First-principles data

hexagonal Nb3Se4 (space group P63/m), Te(Se) (6-fold site), on 1 of 24 sublattice sites; r2SCAN+SOC (remark: doubtful: it includes the strain energy of another functional's geometry); substitution energy: 1.31 eV
monoclinic Cd3S4Se2Zn3 (space group C2); DFT (LDA); hole mass (harmonic mean over directions): 0.227 m_e
tetragonal In3Pd12W (space group P4/mmm), neutral Va(Pd) (site 4 of 5), periodic cell with 32 atoms; LAK; density of states within about 0.4 eV of the Fermi level: 0.453 states/eV per atom
tetragonal MnNi4P3Y2 (space group P-4m2); DFT-HSE06 (remark: doubtful: the cell isn't fully relaxed); density of states within about 0.4 eV of the Fermi level: 0.354 states/eV per atom; spin polarisation near the Fermi level: -1.67 %; largest spin moment on one atom: 4.112 μB
IrAl3 (space group P42/mnm), Pt substituting for Ir, 1 in 8; r2SCAN+rVV10; substitution energy: 0.46 eV
Co2Se3 (space group R-3c); DFT-PBEsol; bulk modulus: 133 GPa
orthorhombic NSeTi3 (space group Cmcm), S(Se), on 1 of 6 sublattice sites; DFT-HSE06; substitution energy: -0.71 eV
cubic AlNbTiW (space group F-43m), (110) face, film 11.2 angstroms in thickness; vdW-DF3-opt2; computed band gap: 0.00 eV
tetragonal AlMoPd6 (space group P4/mmm), Pb(Al), on 1 of 4 sublattice sites; DFT-r2SCAN; density of states within about 0.4 eV of the Fermi level: 0.543 states/eV per atom; spin polarisation near the Fermi level: 37.81 %; net spin moment of the cell: 4.994 μB; largest spin moment on one atom: 1.116 μB
rhombohedral Ge8MoRu6W (space group R3); SCAN (remark: doubtful: it includes the strain energy of another functional's geometry); energy of formation: -0.20 eV per atom
rocksalt PSc; DFT-PBEsol; longitudinal speed of sound in a polycrystal: 7.417 km/s; transverse speed of sound in a polycrystal: 4.342 km/s; elastic Debye temperature: 545.6 K
triclinic I2NbSSe (space group P-1), nanosheet, 2-layer-thick film; r2SCAN+D3(BJ); ionization potential: 5.42 eV
half-Heusler GePtTi, Cr(Ti), 25% Cr doping; SOGGA11; net spin moment of the cell: 2 μB; largest spin moment on one atom: 2.590 μB
tetragonal NiTa8 (space group I4/mmm), (100) face, film 9.5 angstroms in thickness; DFT-HSE06; work function: 3.77 eV
monoclinic IrLa4SSe2 (space group P2/m), neutral Se(S), periodic cell with 32 atoms; BLYP; density of states within about 0.4 eV of the Fermi level: 0.707 states/eV per atom
Ti4MoWCr6 (space group I4/mmm); DFT-r2SCAN (remark: doubtful: a missing or small moment may come from starting with too little spin, or none); bulk modulus: 201 GPa